DFT results

DFT-HSE06 gives Tl<sub>6</sub>SePo<sub>2</sub>(001) surface (C2/m) (thickness t = 8.2 Å) (remark: doubtful: it includes the strain energy of another functional's geometry) a surface energy γ of 0.22 J/m². DFT (LDA) predicts that the (100) surface of RbICl (P-1) (18.3 Å film) (remark: doubtful: it includes the strain energy of another functional's geometry) has a surface energy γ of 0.20 J/m².